Calculated properties

Q: What does r2SCAN+rVV10//rev-vdW-DF2 give for Sc(N(CH3)2)3 adsorbed on Al/Sc-terminated Al3Sc(111) precovered with 5.4 C2H5 per nm² (cell cross-section 2.03 nm^2) (remark: the same calculation in rev-vdW-DF2 missed its lab check on clean surfaces)?
A: The adsorption energy (negative if bound) is -1.03 eV.

Q: What does r2SCAN+rVV10 give for the CO₂/GaAs(110) adsorption system with a bare substrate (coverage 0.74 × 10¹⁴ cm⁻², molecular state) (remark: this method missed its lab check)?
A: The adsorption energy (negative if bound) is -0.32 eV.

Q: What does rev-vdW-DF2 give for BH₂Cl* on Rh(100) (remark: this method missed its lab check; some starts fell apart, so it may be short-lived)?
A: The adsorption energy (negative if bound) is -2.19 eV and the formation energy (against BH3(g), HCl(g) and H2(g)) is -3.15 eV.

Task: estimate the r2SCAN+rVV10 result for C₂H₄ on a free-standing WSe₂ monolayer (coverage 0.66 × 10¹⁴ cm⁻², molecular state) (remark: not checked against measurements).
Answer: adsorption energy (negative if bound) -0.19 eV

Task: estimate the optB88-vdW//rev-vdW-DF2 result for Al(CH3CH(CH2)CH3)2(acac) adsorbed on Al/Ru-terminated RuAl(110) (acac: acetylacetonate) (remark: the same calculation in rev-vdW-DF2 missed its lab check).
Answer: adsorption energy (negative if bound) -2.42 eV and formation energy (against Al(s), CH4(g), H2O(g) and H2(g)) 5.72 eV

Task: estimate the optB88-vdW//rev-vdW-DF2 result for AlH2(EtCp) adsorbed on Al-terminated Ni2Al3(10-11) (remark: the same calculation in rev-vdW-DF2 missed its lab check; an adsorbate's ring lies on the surface, and has nearly left its metal).
Answer: adsorption energy (negative if bound) -2.46 eV and formation energy (against Al(s), CH4(g) and H2(g)) 5.08 eV

Task: estimate the optB88-vdW//rev-vdW-DF2 result for MoF₅ adsorbed on the I-precovered (5.6 nm⁻²), Si-terminated (112) surface of tetragonal MoSi₂ (cell cross-section 1.24 nm^2) (remark: the same calculation in rev-vdW-DF2 missed its lab check on clean surfaces; the surface itself rearranges; the layer rearranges into a higher form than its reference, and a lower one may exist; the search may have missed a lower arrangement of the layer).
Answer: adsorption energy (negative if bound) -1.15 eV

Q: What does optB88-vdW//rev-vdW-DF2 give for CH₄ on Si-terminated C54 TiSi₂(111) with preadsorbed CH₃ (10.3 nm⁻²) (cell cross-section 1.36 nm^2) (remark: the same calculation in rev-vdW-DF2 missed its lab check on clean surfaces; the surface itself rearranges; the layer rearranges into a lower form than its reference; the layer has a lower arrangement that the search missed; may include a further rebuilding of the surface)?
A: The adsorption energy (negative if bound) is -0.20 eV and the change in adsorption energy from the clean surface (positive if weaker) is -0.03 eV.

Task: estimate the rev-vdW-DF2//r2SCAN+rVV10 result for HfCp(NMe2)3 adsorbed on bare GaN(10-10) (coverage 0.55 × 10¹⁴ cm⁻², molecular state) (remark: not checked against measurements; partly dissociated, with a bond stretched by over 18%; at best metastable, as a reacted form is lower in r2SCAN+rVV10).
Answer: adsorption energy (negative if bound) -3.08 eV

Q: What does rev-vdW-DF2//r2SCAN+rVV10 give for aniline adsorbed on fluorinated monoclinic ZrO2(001), with 7.5 bridging F per nm² (coverage 0.93 × 10¹⁴ cm⁻², molecular state) (remark: not checked against measurements)?
A: The adsorption energy (negative if bound) is -1.33 eV.

Task: estimate the ωB97M-V//r2SCAN+rVV10 result for GeH₄ on fluorinated bixbyite In₂O₃(111) (3.4 bridging F/nm²) (coverage 0.56 × 10¹⁴ cm⁻², molecular state) (remark: not checked against measurements; at best metastable, as a reacted form is lower in r2SCAN+rVV10).
Answer: adsorption energy (negative if bound) -0.50 eV

Q: What does RPBE//rev-vdW-DF2 give for Al(hfac)Cl2 adsorbed on Al/Cu-terminated θ-CuAl2(101) (hfac: hexafluoroacetylacetonate) (remark: the same calculation in rev-vdW-DF2 missed its lab check; the surface itself rearranges)?
A: The adsorption energy (negative if bound) is 0.15 eV and the formation energy (against Al(s), HCl(g), H2O(g), CH4(g), HF(g) and H2(g)) is 7.85 eV.